Calculated properties

HSE06 on r2SCAN geometries run on heavily doped GaAs (F-43m) with 3.7% substitution of As by S ([S] = 8.1×10²⁰ cm⁻³), periodic neutral impurities, r2SCAN lattice of the undoped host, spin-orbit coupling neglected (remark: not checked against measurements) finished: band velocity at EF normalised to the undoped value after correction for band folding by the dopant array = 0.89, unfolded spectral weight at the Fermi level = 80 %, S character of the band at the Fermi surface = 7.0 %, replaced-atom character of the undoped band at the Fermi surface = 1.4 %
LAK on r2SCAN geometries run on heavily doped GaAs (F-43m) with 1.56% substitution of As by C ([C] = 3.4×10²⁰ cm⁻³), periodic neutral impurities, r2SCAN lattice of the undoped host, spin-orbit coupling neglected (remark: not checked against measurements) finished: band velocity at EF normalised to the undoped value after correction for band folding by the dopant array = 0.98, unfolded spectral weight at the Fermi level = 98 %, C character of the band at the Fermi surface = 0.9 %, replaced-atom character of the undoped band at the Fermi surface = 1.1 %
r2SCAN run on Cl-doped SnO2 (P42/mnm, 1.04% of O sites substituted, 5.7×10²⁰ cm⁻³), periodic doping, neutral dopants in a C2v configuration, cell held at the pristine r2SCAN size and shape, no spin-orbit interaction (remark: not checked against measurements; another form is close in energy, and other methods may prefer it) finished: band velocity at EF normalised to the undoped value after correction for band folding by the dopant array = 0.99, unfolded spectral weight at the Fermi level = 98 %, Cl character of the band at the Fermi surface = 0.7 %, replaced-atom character of the undoped band at the Fermi surface = 0.5 %
TASK on r2SCAN geometries run on diamond (Fd-3m) with B on 1.56% of the C sites (2.8×10²¹ cm⁻³), periodic array of neutral dopants, at the undoped r2SCAN lattice, no spin-orbit coupling (remark: not checked against measurements) finished: band velocity at EF normalised to the undoped value after correction for band folding by the dopant array = 0.98, unfolded spectral weight at the Fermi level = 91 %, B character of the band at the Fermi surface = 4.8 %, replaced-atom character of the undoped band at the Fermi surface = 1.6 %
TASK on r2SCAN geometries run on heavily doped InP (F-43m) with 3.7% substitution of P by Te ([Te] = 7.3×10²⁰ cm⁻³), ordered neutral dopants, r2SCAN+rVV10 lattice parameters of the pristine host, spin-orbit coupling neglected (remark: not checked against measurements) finished: band velocity at EF normalised to the undoped value after correction for band folding by the dopant array = 1.01, unfolded spectral weight at the Fermi level = 98 %, Te character of the band at the Fermi surface = 1.5 %, replaced-atom character of the undoped band at the Fermi surface = 1.6 %
TASK on r2SCAN geometries run on 3C-SiC (F-43m) with Bi on 3.7% of the C sites (1.8×10²¹ cm⁻³), periodic array of neutral dopants, at the undoped r2SCAN lattice, no spin-orbit coupling (remark: not checked against measurements) finished: band velocity at EF normalised to the undoped value after correction for band folding by the dopant array = 1.03, unfolded spectral weight at the Fermi level = 71 %, Bi character of the band at the Fermi surface = 5.1 %, replaced-atom character of the undoped band at the Fermi surface = 1.1 %
TASK on r2SCAN geometries run on heavily doped SiGe (F-43m) with 0.926% substitution of Ge by P ([P] = 2.2×10²⁰ cm⁻³), non-SOC calculation, ordered alloy host at its undoped r2SCAN lattice constants, periodic neutral impurity array (remark: not checked against measurements) finished: band velocity at EF normalised to the undoped value after correction for band folding by the dopant array = 0.98, unfolded spectral weight at the Fermi level = 94 %, P character of the band at the Fermi surface = 2.4 %, replaced-atom character of the undoped band at the Fermi surface = 0.5 %
TASK on r2SCAN geometries run on heavily N-doped Si3Ge (P-4m2) with 2.08% substitution on the Si sublattice (7.5×10²⁰ cm⁻³), ordered alloy, periodic array of neutral dopants, site beside 4 Si, at the undoped r2SCAN lattice, site symmetry m, no spin-orbit coupling (remark: not checked against measurements) finished: conduction band velocity normalized to the undoped band's at the level one electron per dopant would reach (corrected for the dopant array's band folding) = 0.73, conduction-band spectral weight after unfolding, at the energy one electron per impurity atom would reach = 62 %, N contribution to the conduction band at the energy reached by filling it with one electron per dopant = 3.3 %, fraction of the conduction band on the replaced host atom prior to doping, at the filling level for one electron per dopant = 1.6 %
r2SCAN run on heavily doped SiGe (F-43m) with 3.12% substitution of Si by P ([P] = 7.3×10²⁰ cm⁻³), non-SOC calculation, ordered alloy host at its undoped r2SCAN lattice constants, periodic neutral impurity array (remark: not checked against measurements) finished: band velocity at EF normalised to the undoped value after correction for band folding by the dopant array = 0.94, unfolded spectral weight at the Fermi level = 78 %, P character of the band at the Fermi surface = 7.4 %, replaced-atom character of the undoped band at the Fermi surface = 1.5 %
TASK on r2SCAN geometries run on Si3Ge:As (P-4m2, 4.17% of Si sites, [As] = 1.5×10²¹ cm⁻³), ordered alloy, periodic array of neutral dopants, site beside 2 Si and 2 Ge, at the undoped r2SCAN lattice, site symmetry mm2, no spin-orbit coupling (remark: not checked against measurements; another form is close in energy, and other methods may prefer it) finished: band velocity at EF normalised to the undoped value after correction for band folding by the dopant array = 0.96, unfolded spectral weight at the Fermi level = 90 %, As character of the band at the Fermi surface = 7.5 %, replaced-atom character of the undoped band at the Fermi surface = 3.0 %
LAK on r2SCAN geometries run on Si3Ge (P-4m2) with As on 3.12% of the Ge sites (3.8×10²⁰ cm⁻³), ordered alloy, periodic array of neutral dopants, at the undoped r2SCAN lattice, no spin-orbit coupling (remark: not checked against measurements) finished: band velocity at EF normalised to the undoped value after correction for band folding by the dopant array = 1, unfolded spectral weight at the Fermi level = 87 %, As character of the band at the Fermi surface = 5.9 %, replaced-atom character of the undoped band at the Fermi surface = 1.3 %
TASK on r2SCAN+rVV10 geometries run on 2H-MoS2 (P63/mmc) with Ta on 4.17% of the Mo sites (7.7×10²⁰ cm⁻³), bulk layered crystal, periodic array of neutral dopants, at the undoped r2SCAN+rVV10 lattice, no spin-orbit coupling (remark: not checked against measurements) finished: band velocity at EF normalised to the undoped value after correction for band folding by the dopant array = 0.95, unfolded spectral weight at the Fermi level = 85 %, Ta character of the band at the Fermi surface = 5.1 %, replaced-atom character of the undoped band at the Fermi surface = 2.9 %
TASK on r2SCAN geometries run on F-43m InAs with [P_As] = 1.1×10²¹ cm⁻³ (6.25% of As sites), ordered neutral dopants, r2SCAN+rVV10 lattice parameters of the pristine host, spin-orbit coupling neglected (remark: not checked against measurements) finished: conduction band velocity normalized to the undoped band's at the level one electron per dopant would reach (corrected for the dopant array's band folding) = 0.99, conduction-band spectral weight after unfolding, at the energy one electron per impurity atom would reach = 100 %, P contribution to the conduction band at the energy reached by filling it with one electron per dopant = 3.6 %, fraction of the conduction band on the replaced host atom prior to doping, at the filling level for one electron per dopant = 3.1 %
TASK on r2SCAN geometries run on Si-doped GaN (P63mc, 2.78% of N sites substituted, 1.2×10²¹ cm⁻³), periodic neutral impurities, r2SCAN lattice of the undoped host, spin-orbit coupling neglected (remark: not checked against measurements) finished: band velocity relative to the undoped band's (corrected for the array's band folding, valence band, at the level that one hole per dopant would reach) = 0.96, spectral weight remaining in the unfolded VB where the Fermi level would lie for one hole per dopant = 68 %, share of the band on Si (valence band, at the level that one hole per dopant would reach) = 0.3 %, share of the band on the replaced atom before doping (valence band, at the level that one hole per dopant would reach) = 2.1 %
LAK on r2SCAN geometries run on Y-doped ZnO (P63mc, 2.78% of Zn sites substituted, 1.2×10²¹ cm⁻³), periodic neutral impurities, r2SCAN lattice of the undoped host, spin-orbit coupling neglected (remark: not checked against measurements) finished: band velocity at EF normalised to the undoped value after correction for band folding by the dopant array = 1, unfolded spectral weight at the Fermi level = 97 %, Y character of the band at the Fermi surface = 1.5 %, replaced-atom character of the undoped band at the Fermi surface = 1.2 %
r2SCAN run on F-43m InP with [Si_In] = 1.2×10²¹ cm⁻³ (6.25% of In sites), ordered neutral dopants, r2SCAN+rVV10 lattice parameters of the pristine host, spin-orbit coupling neglected (remark: not checked against measurements) finished: band velocity at EF normalised to the undoped value after correction for band folding by the dopant array = 0.95, unfolded spectral weight at the Fermi level = 74 %, Si character of the band at the Fermi surface = 7.5 %, replaced-atom character of the undoped band at the Fermi surface = 3.7 %
r2SCAN run on InGaZnO4 (space group R3m) with 6.25% Tl substitution on the In sublattice (7.7×10²⁰ cm⁻³), ordered uncharged dopants in a crystal with separate gallium and zinc layers, r2SCAN-optimized lattice of the undoped material, spin-orbit effects ignored (remark: not checked against measurements) finished: conduction band velocity normalized to the undoped band's at the level one electron per dopant would reach (corrected for the dopant array's band folding) = 0.94, conduction-band spectral weight after unfolding, at the energy one electron per impurity atom would reach = 92 %, Tl contribution to the conduction band at the energy reached by filling it with one electron per dopant = 8.9 %, fraction of the conduction band on the replaced host atom prior to doping, at the filling level for one electron per dopant = 1.8 %
r2SCAN run on 4H-SiC:Sn (P63mc, [Sn] = 3.0×10²¹ cm⁻³, 6.25% of C sites), ordered array of neutral impurities on hexagonal (h) sites, 4 nearest-neighbor Si, pure host's r2SCAN lattice, local symmetry 3m, spin-orbit coupling neglected (remark: not checked against measurements; another form is close in energy, and other methods may prefer it; the doped cell is a semimetal) finished: conduction band velocity normalized to the undoped band's at the level one electron per dopant would reach (corrected for the dopant array's band folding) = 0.94, conduction-band spectral weight after unfolding, at the energy one electron per impurity atom would reach = 75 %, Sn contribution to the conduction band at the energy reached by filling it with one electron per dopant = 5.2 %, fraction of the conduction band on the replaced host atom prior to doping, at the filling level for one electron per dopant = 1.5 %
TASK on r2SCAN geometries run on Si (Fd-3m) with Bi on 0.463% of the Si sites (2.3×10²⁰ cm⁻³), periodic array of neutral dopants, at the undoped r2SCAN lattice, no spin-orbit coupling (remark: not checked against measurements) finished: band velocity at EF normalised to the undoped value after correction for band folding by the dopant array = 0.92, unfolded spectral weight at the Fermi level = 95 %, Bi character of the band at the Fermi surface = 3.3 %, replaced-atom character of the undoped band at the Fermi surface = 0.5 %
LAK on r2SCAN geometries run on InGaZnO4 (R3m) with Hf on 6.25% of the In sites (7.7×10²⁰ cm⁻³), crystal with Ga and Zn in separate layers, periodic array of neutral dopants, at the undoped r2SCAN lattice, site symmetry 3m, no spin-orbit coupling (remark: not checked against measurements; another form is close in energy, and other methods may prefer it) finished: band velocity at EF normalised to the undoped value after correction for band folding by the dopant array = 0.98, unfolded spectral weight at the Fermi level = 99 %, Hf character of the band at the Fermi surface = 0.7 %, replaced-atom character of the undoped band at the Fermi surface = 1.8 %
HSE06 on r2SCAN geometries run on β-Ga2O3 (C2/m) with substitutional Sb_Ga at a concentration of 3.2×10²¹ cm⁻³ (8.33% of Ga sites), periodically repeated neutral dopants, site with 6 O neighbors and point symmetry m, r2SCAN lattice constants of the pristine host, no SOC (remark: not checked against measurements) finished: conduction band velocity normalized to the undoped band's at the level one electron per dopant would reach (corrected for the dopant array's band folding) = 0.83, conduction-band spectral weight after unfolding, at the energy one electron per impurity atom would reach = 66 %, Sb contribution to the conduction band at the energy reached by filling it with one electron per dopant = 11 %, fraction of the conduction band on the replaced host atom prior to doping, at the filling level for one electron per dopant = 4.1 %
TASK on r2SCAN geometries run on GaN (P63mc) with Zn on 2.78% of the Ga sites (1.2×10²¹ cm⁻³), periodic array of neutral dopants, at the undoped r2SCAN lattice, no spin-orbit coupling (remark: not checked against measurements; the mass is rough, as the band is strongly mixed) finished: band velocity at EF normalised to the undoped value after correction for band folding by the dopant array = 0.94
TASK on r2SCAN geometries run on heavily boron-doped silicon (Fd-3m, 3.12% of sites substituted, 1.5×10²¹ cm⁻³), periodic neutral impurities, r2SCAN lattice of the undoped host, spin-orbit coupling neglected (remark: not checked against measurements) finished: band velocity at EF normalised to the undoped value after correction for band folding by the dopant array = 1, unfolded spectral weight at the Fermi level = 99 %, B character of the band at the Fermi surface = 4.1 %, replaced-atom character of the undoped band at the Fermi surface = 3.1 %
HSE06 on r2SCAN geometries run on cubic In2O3 (Ia-3) doped with 1.9×10²¹ cm⁻³ W (6.25% of the In sites), r2SCAN cell dimensions of the dopant-free crystal, periodic neutral dopants on 6-coordinate sites with O ligands, local point group 2, spin-orbit effects excluded (remark: not checked against measurements; another form is close in energy, and other methods may prefer it) finished: band velocity at EF normalised to the undoped value after correction for band folding by the dopant array = 0.98, unfolded spectral weight at the Fermi level = 90 %, W character of the band at the Fermi surface = 5.2 %, replaced-atom character of the undoped band at the Fermi surface = 3.2 %